{"compound": "t-Hf0.5Zr0.5O2 (112) slab in vacuum (P42/nmc, 8 cation layers)", "system": "indexed using lattice parameters 3.6, 3.6 and 5.2 Å, alternating planes of hafnium and zirconium, uptake of 1 HCl per 37 Å² cell on each face", "method": "r2SCAN+rVV10", "remark": "not checked against measurements; it may have no barrier to the lower form; sensitive to the arrangement of H; only metastable; the k-mesh can miss a band edge", "surface ionization potential on the side where the vacuum level lies higher [eV]": 8.45, "IP (surface with the lower vacuum level) [eV]": 8.31, "electron affinity (EA) at the higher-vacuum-level face [eV]": 4.03, "electron affinity of the surface with the lower vacuum level [eV]": 3.89, "theoretical band gap (counting any surface states) [eV]": 4.4}